Calculated properties

With OFR2, we obtain for ordered Al0.5In0.5NbO4 in P2 an energy of mixing from InNbO4 and AlNbO4 in the P2/c structure of 28.26 meV/atom.